Computed values

Within r2SCAN+rVV10, the reaction HfCl4 → HfCl3* + Cl* at a full inhibitor layer of (dimethylamino)trimethylsilane (bound by SiMe3(NMe2) → SiC5H14N* + ½ H2; 2.0 per nm²) on bare W(110) (1.48 nm² cell) (remark: the inhibitors move aside, over an unknown barrier) is found to have a TS bond length of the reacting Hf–Cl pair of 2.69 Å and a TS bond length of the reacting Cl–W pair of 3.00 Å.